DFT results

- amorphous In-Ga-O with In:Ga = 1:2, Ga atom (with a share of the trapped electrons; neighbours O at 1.85, 1.90 and 1.96 Å; nearest metal In at 2.70 Å; 1.51 Å from the defect) at an O vacancy (charge 0; the missing O was bonded to 1 In and 2 Ga; nearest metals Ga at 1.5 Å, In at 1.9 Å, Ga at 2.4 Å, In at 3.2 Å and Ga at 3.6 Å): DFT (r2SCAN) (remark: such values missed their lab check; a learned potential made the glass; the sign means little, as η is near 1) ⁷¹Ga quadrupolar coupling constant C_Q 15.1 MHz, EFG asymmetry parameter η 0.95
- a-In–Ga–Zn–O with cation ratio In:Ga:Zn = 1:4:1, Ga atom (bonded to 5 O; 3.87 Å from the defect) at interstitial H (charge -1; as a hydroxyl; nearest metals Ga at 2.4 Å, Zn at 2.5 Å, Ga at 2.8 Å, In at 2.8 Å and Zn at 3.0 Å): LAK on r2SCAN geometries (remark: such values missed their lab check; a learned potential made the glass; metals trap two of the electrons, and in HSE06 such forms are almost never as stable as charge +1) ⁷¹Ga quadrupolar coupling constant C_Q -7.5 MHz
- amorphous form of Ga2O3, Ga atom (bonded to 4 O; 3.68 Å from the defect) at an O vacancy holding two H (charge 0; as two H on metals; the missing O was bonded to 3 Ga; nearest metals Ga at 1.7 Å, Ga at 2.1 Å, Ga at 2.9 Å, Ga at 3.2 Å and Ga at 3.5 Å): HSE06 on r2SCAN geometries (remark: such values missed their lab check; a learned potential made the glass) ⁷¹Ga quadrupolar coupling constant C_Q -26.6 MHz
- amorphous In-Ga-O with In:Ga = 1:5, Ga atom (bonded to 4 O at 1.85 to 1.87 Å), non-defective cell, melt-quench realization 3: HSE06 on r2SCAN geometries (remark: such values missed their lab check; a learned potential made the glass) ⁷¹Ga quadrupolar coupling constant C_Q 25.4 MHz
- amorphous Ga-Zn-O with Ga:Zn = 5:1, Ga atom (bonded to 5 O; 3.12 Å from the defect) at interstitial H (charge -1; as a hydroxyl; nearest metals Ga at 2.2 Å, Zn at 2.5 Å, Ga at 2.5 Å, Ga at 2.7 Å and Ga at 3.1 Å): DFT (r2SCAN) (remark: such values missed their lab check; a learned potential made the glass; metals trap two of the electrons; includes a lasting rearrangement of the glass) ⁷¹Ga quadrupolar coupling constant C_Q -17.1 MHz, EFG asymmetry parameter η 0.51
- amorphous Ga-Zn-O with Ga:Zn = 1:5, Ga atom (bonded to 4 O; 3.52 Å from the defect) at interstitial H (charge -1; as a hydroxyl; nearest metals Zn at 2.3 Å, Zn at 2.5 Å, Zn at 2.8 Å, Zn at 3.0 Å and Zn at 3.4 Å): LAK on r2SCAN geometries (remark: such values missed their lab check; a learned potential made the glass; metals trap two of the electrons, and in HSE06 such forms are almost never as stable as charge +1; includes a lasting rearrangement of the glass) ⁷¹Ga quadrupolar coupling constant C_Q 14.2 MHz
- amorphous Ga-Zn-O with Ga:Zn = 2:1, Ga atom (bonded to 4 O; 3.51 Å from the defect) at an O vacancy (charge +2; the missing O was bonded to 2 Ga and 1 Zn; nearest metals Ga at 1.8 Å, Zn at 2.3 Å, Ga at 2.4 Å, Ga at 3.1 Å and Ga at 3.1 Å): LAK on r2SCAN geometries (remark: such values missed their lab check; a learned potential made the glass) ⁷¹Ga quadrupolar coupling constant C_Q 27.4 MHz
- a-In–Ga–Zn–O with cation ratio In:Ga:Zn = 2:3:1, Ga atom (bonded to 4 O; 3.60 Å from the defect) at an O vacancy (charge 0; the missing O was bonded to 3 In; nearest metals In at 1.4 Å, In at 2.1 Å, In at 2.2 Å, Ga at 3.1 Å and Zn at 3.3 Å): DFT (r2SCAN) (remark: such values missed their lab check; a learned potential made the glass) ⁷¹Ga quadrupolar coupling constant C_Q -13.7 MHz, EFG asymmetry parameter η 0.57